Computed values

W(110) with 3.5 Br per nm² on its terrace, etch step *WBr4 + *Br → WBr5(g) (the W is an adatom, and takes Br from the terrace), 1.13 nm² cell / r2SCAN+rVV10 (remark: not checked against measurements; a structure isn't fully relaxed) / reaction energy (to the adsorbed product in its lowest form found) 0.71 eV
formation of Ta(CH<sub>3</sub>)Cl<sub>2</sub>* and an adsorbed nitrogen atom from Ta(CH<sub>3</sub>)NCl<sub>2</sub>* on nitrogen-terminated ε-TaN(10-11) / optB88-vdW//rev-vdW-DF2 (remark: this method puts whole depositions too far uphill) / reaction energy (each species adsorbed separately) 0.77 eV
the reaction H2O2* → 2 OH* on Mo(110) precovered with 2.3 (EtCp) per nm², 1.75 nm² cell / rev-vdW-DF2 (remark: not checked against measurements; an adsorbed state may be short-lived) / reaction energy (each species adsorbed separately) -5.28 eV
dissociation of adsorbed Si<sub>3</sub>H<sub>8</sub> into adsorbed SiH<sub>3</sub>SiH<sub>2</sub>SiH<sub>2</sub> and H on the Cl-covered, Si-terminated Mo<sub>3</sub>Si(110) surface (8.9 Cl nm⁻²), surface cell area 1.35 nm² / rev-vdW-DF2 (remark: not checked against measurements; the surface itself rearranges; the layer rearranges into a higher form than its reference, and a lower one may exist; an adsorbed state may be short-lived) / reaction energy (each species adsorbed separately) 0.22 eV
hydroxylated monoclinic HfO2(001), with 7.6 bridging OH per nm², reaction O-H* + O-SiH2(NEt2)* → (O)2SiH2* + HNEt2 (later ligand exchange; following O-H* + SiH2(NEt2)2 → O-SiH2(NEt2)* + HNEt2; the grafted Si is bonded to one O of the surface), 1.06 nm² cell / r2SCAN+rVV10 (remark: not checked against measurements) / reaction energy (to the separated products) 0.17 eV / reaction energy (to the adsorbed products, before desorption) -0.61 eV / desorption energy of the gaseous product 0.78 eV
Si<sub>52</sub>N<sub>56</sub>H<sub>16</sub> model of Si-rich a-SiN:H with 13% hydrogen content, reaction Si-N + HCl → Si-Cl + H-N of one molecule with one Si-N bond, at one 1.73 Å bond picked as typical, with the attacked Si bonded to 1 H, 2 N and 1 Si, and the leaving N to 3 Si at angles of 108° and 127° to the bond / r2SCAN+rVV10 (remark: this method missed its lab check on reaction energies; the glass is a bond-switching model; the attacked bond doesn't fully break) / reaction energy (from the free gas and the empty glass, negative if favourable) 0.92 eV
amorphous Si<sub>40</sub>O<sub>40</sub>N<sub>18</sub>C<sub>10</sub>H<sub>14</sub> cell representing SiOCN with 11 at.% H, reaction Si-O + H2S → Si-SH + H-O of one molecule with one Si-O bond, one scissile bond of 1.63 Å selected for a low-lying transition state, with 4 O around the target Si and 2 Si around the leaving O, whose other bond is at 144° to it / r2SCAN on r2SCAN+rVV10 geometries (remark: the same calculation in r2SCAN+rVV10 missed its lab check on reaction energies; the glass is a bond-switching model) / reaction energy (from the free gas and the empty glass, negative if favourable) 0.40 eV
reaction Al(CH3CH(CH2)CH3)2I* → Al(CH3CH(CH2)CH3)I* + CH3CH(CH2)CH3* on Al/Cu-terminated η2-CuAl(001) (axes b < c < a) / r2SCAN+rVV10//rev-vdW-DF2 (remark: this method puts whole depositions too far uphill) / reaction energy (each species adsorbed separately) 0.02 eV
CH<sub>3</sub>OH* → CH<sub>2</sub>OH* + H* on the Al-terminated Ni<sub>2</sub>Al<sub>3</sub>(10-11) surface / optB88-vdW//rev-vdW-DF2 (remark: not checked against measurements) / reaction energy (each species adsorbed separately) -0.58 eV
Hf<sub>2</sub>Si<sub>2</sub>O<sub>5</sub>N<sub>2</sub> in non-crystalline form, reaction Hf-N + H2 → Hf-H + H-N of one molecule with one Hf-N bond, one reaction site chosen for its low-lying saddle point, scissile bond 2.05 Å, target Hf with a first shell of 4 O and 1 N, leaving N with 1 Si and 2 Hf at 99° and 122° to the scissile bond / rev-vdW-DF2 on r2SCAN+rVV10 geometries (remark: the same calculation in r2SCAN+rVV10 missed its lab check on reaction energies; a learned potential made the glass; other bonds change too; the search is unsure in glasses with a metal; the attacked bond doesn't fully break) / reaction energy (from the free gas and the empty glass, negative if favourable) 0.22 eV
Si<sub>3</sub>H<sub>8</sub>(ad) → SiH<sub>3</sub>SiHSiH<sub>3</sub>(ad) + H(ad) on Co/Si-terminated CoSi(100) precovered with CH<sub>2</sub>CHCH<sub>2</sub> at 3.4 × 10¹⁴ cm⁻², surface cell area 1.17 nm² / optB88-vdW//rev-vdW-DF2 (remark: not checked against measurements; the layer rearranges into a higher form than its reference, and a lower one may exist; it may split as it lands) / reaction energy (each species adsorbed separately) 0.22 eV
CH<sub>3</sub>CHCH<sub>2</sub>(ad) → CH<sub>2</sub>CHCH<sub>2</sub>(ad) + H(ad) on Al/Rh-terminated RhAl(110) precovered with Al(CH<sub>3</sub>) at 5.9 × 10¹⁴ cm⁻², surface cell area 1.01 nm² / RPBE//rev-vdW-DF2 (remark: not checked against measurements; the surface itself rearranges; an adsorbed state may be short-lived) / reaction energy (each species adsorbed separately) 2.17 eV